Simulation summary

Q: What does r2SCAN give for Al2O3/Al0.25Ga0.75N(0001) interface with a nearby oxygen vacancy (1.1 Å into the amorphous Al2O3 from interface 2, the N face, (000-1), of Al0.25Ga0.75N against Al2O3, at a site bonded to 3 Al) (remark: one site in one model; a nearby site is lower; a lower state of another sort isn't counted; the defect moves or rebonds away from this site; a lower structure may be missing; the same calculation in HSE06 missed its lab check)?
A: The effective correlation energy U (charge +1) is -0.24 eV.

Q: What does HISS give for the C interstitial near the SiO2/4H-SiC(11-20) interface (0.9 Å into the amorphous SiO2 from interface 1, bonded to 1 C + 2 Si at charge +2, bonded to 1 C + 2 Si at charge -2) (remark: one site in one model; includes a wider rearrangement of the stack; the defect moves or rebonds away from this site; the same calculation in HSE06 missed its lab check)?
A: The effective correlation energy U (charge 0) is 1.30 eV.

Task: estimate the HISS result for N on O's site in amorphous In2O3 (at an O site originally bonded to In at 2.06 Å, In at 2.08 Å, In at 2.19 Å, In at 2.24 Å) (remark: a learned potential made the glass; not checked against measurements, and a related check on crystals missed; a single hole may be bound too weakly; one site in one model).
Answer: effective correlation energy U -0.36 eV

Q: What does DD-PBE0 give for the +2 charge state of the peroxide created when holes self-trap in amorphous 1:4:1 In-Ga-Zn oxide (on atoms within a few Å of an O site at the top of the valence band, originally bonded to Ga at 1.82 Å, Zn at 2.00 Å, In at 2.12 Å) (remark: a learned potential made the glass; not checked against measurements, and a related check on crystals missed; a single hole may be bound too weakly; one site in one model)?
A: The effective correlation energy U is -0.19 eV.